Simulation summary

reaction SiCH3* → CH3* + Si* on Si-terminated C54-TiSi2(111) by harmonic transition-state theory on RPBE//rev-vdW-DF2 (remark: the surface itself rearranges) => log10 of the forward rate constant in s⁻¹ (200 °C) -0.7, log10 of the forward rate constant in s⁻¹ (300 °C) 1.6, log10 of the forward rate constant in s⁻¹ (400 °C) 3.2, log10 of the backward rate constant in s⁻¹ (300 °C, per site at unit coverages) 5.1